Calculated properties

* AlCl adsorbed on Mo(321), in-plane cell area 1.11 nm²: rev-vdW-DF2 work function (0.9 per nm²) 4.39 eV, mean Bader charge per adsorbate (0.9 per nm²) 0.06 e, work function (1.8 per nm²) 4.33 eV, mean Bader charge per adsorbate (1.8 per nm²) 0.05 e, work function (2.7 per nm²) 4.28 eV, mean Bader charge per adsorbate (2.7 per nm²) 0.04 e
* the Σ21 (111) twist grain boundary in diamond-cubic Si: HSE06 (remark: from thin grains and few k-points, so it can be tenths of an eV off) calculated band gap 1.53 eV, highest occupied level relative to the bulk valence band maximum 0.01 eV, lowest empty level relative to the bulk conduction band minimum 0.40 eV
* otherwise H-covered GaN(0001), reaction NH2* + H* → NH3(g) (recombinative desorption) at two neighbouring top atoms (B-NH2 and Ga-H), H on three top atoms in four, 1.05 nm² cell: HSE06-D3(BJ)//r²SCAN+rVV10 (remark: not checked against measurements; the reference surface relaxed to a lower form) reaction energy (to the separated products) 2.27 eV, reaction energy (to the adsorbed products, before desorption) 0.91 eV, desorption energy of the gaseous product 1.36 eV
* 3C-SiC, Co dopant on a Si site (CoSi), charge state +1: r2SCAN distance from Co to C (the 4 nearest C) 1.88 Å, stretching force constant between Co and C (the 4 nearest C) 8.7 eV/Å²
* zincblende Si0.5Ge0.5, Si monovacancy (VSi), an ordered alloy, charge -3, spin 1/2, about C2v symmetry, nucleus: Si with 4 Ge at 2.40 to 2.44 Å, 4.47 Å from the atom with the most spin, mean of 4 alike: HSE06 (remark: rough, as it's sensitive to the k-mesh; the isotropic part lacks core polarization) isotropic ²⁹Si hyperfine coupling a -7.69 MHz, axial ²⁹Si hyperfine coupling b (A∥ = a + 2b) -1.57 MHz
* PH3 adsorption complex on an amorphous SiO2 surface carrying Si-CH3 groups (4.1 groups/nm²), not dissociated, surface concentration 0.69E14 cm-2: r²SCAN+rVV10 (remark: one small patch, and a learned potential made the glass) net Bader charge on the adsorbate 0.02 e, vacuum level shift on adsorption 0.01 eV
* β-Si3N4(0001) slab carrying 6.0 OH and 6.0 NH surface groups per nm², H2O adsorbed on a full inhibitor layer of (dimethylamino)trimethylsilane (bound by SiMe3(NMe2) + H* → SiC3H9* + C2H7N; 2.0 per nm²), A = 1.50 nm² per cell: transition-state theory on optB88-vdW//r²SCAN+rVV10 (remark: r2SCAN+rVV10 missed its lab check on layers' densities and losses; the slab has a lower form) log10 of the rate constant of molecular desorption in s⁻¹ (150 °C) 12.5
* Ga(C2H3N3)2(H2O)4³⁺ (aq), octahedral, singlet, ligand bound by 2 ring N, protonated at ring N ×2; ligand, in any protonation state: 1,2,4-triazole: ωB97M-V/SMD//B3LYP-D4 with no outer waters intrinsic atomic orbital charge on Ga 1.32 e, mean intrinsic atomic orbital charge per 1,2,4-triazole ligand 0.39 e, mean intrinsic atomic orbital charge per water ligand 0.23 e, intrinsic atomic orbital charge on the most positive H 0.453 e